| Crystal | Case | Functional | Remark | Result |
|---|---|---|---|---|
| CHC(O)O(ads) → CO₂(ads) + CH(ads) on Cu(111) | - | RPBE//rev-vdW-DF2 | not checked against measurements | surface reaction energy ΔE, each adsorbate in its own cell -0.48 eV |
| Al(CH₃)₃Br dissociation into Al(CH₃)₂Br and CH₃ on the Al-terminated (110) surface of γ-TiAl | - | r2SCAN+rVV10//rev-vdW-DF2 | this method puts whole depositions too far uphill; the slab's lower magnetic state isn't used | surface reaction energy ΔE, each adsorbate in its own cell -0.55 eV |
| the reaction Si2* → 2 Si* on Si-terminated PtSi(011) (axes b < a < c) | - | rev-vdW-DF2 | not checked against measurements | surface reaction energy ΔE, each adsorbate in its own cell 0.30 eV |
| reaction MoH2(Cp)* → MoH2* + (Cp)* on Mo(111) | - | RPBE//rev-vdW-DF2 | this method puts whole depositions too far uphill | surface reaction energy ΔE, each adsorbate in its own cell 0.17 eV |
| cleavage of one H atom from adsorbed CH₃ to form CH₂* and H* on the Sc/Si termination of ScSi(010) (axes chosen so that c < a < b) | - | optB88-vdW//rev-vdW-DF2 | not checked against measurements; the program warned about an electronic state | surface reaction energy ΔE, each adsorbate in its own cell 0.62 eV |
| a-Si₃N₄ with 4.3 NH₂/nm² and 4.3 NH/nm² | reaction [C5H7O2]* + Ru(C6H6)(chd) → [C5H7O2]Ru(C6H6)* + chd (Ru(C6H6)(chd) = (benzene)(1,3-cyclohexadiene)ruthenium) at a full inhibitor layer of acetylacetone (enol) (bound by Hacac + NH2* → C5H7O2* + NH3; 3.4 per nm²), supercell area of 1.16 nm² | rev-vdW-DF2//r2SCAN+rVV10 | not checked against measurements; its edge-sharing tetrahedra may be unusually reactive; one patch of a glass that a learned potential made; the slab has a lower form | ΔE_r for non-interacting reactants going to non-interacting products 2.74 eV |
| Si(100)-(2×1), with one H on each dimer atom | reaction [C4H9O3P]H* + MoO2Cl2 → [C4H9O3P]MoO2Cl* + HCl at a full inhibitor layer of butylphosphonic acid (bound by BuPO3H2 + H* → PC4H10O3* + H2; 5.1 per nm²), 1.18 nm² cell | rev-vdW-DF2//r2SCAN+rVV10 | not checked against measurements; a chelated product may be lower | ΔE_r for non-interacting reactants going to non-interacting products 1.73 eV |
| pristine TiN(100) | reaction [C6H6N]* + MoOF4 → F* + [C6H6N]MoOF3* at a full inhibitor layer of aniline (bound by aniline → C6H6N* + ½ H2; 4.5 per nm²), supercell area of 1.78 nm² | optB88-vdW//r2SCAN+rVV10 | not checked against measurements; in the adsorbed product the ligand only bridges to the surface; other bonds change too | E(adsorbed products) − E(separated reactants) -1.88 eV |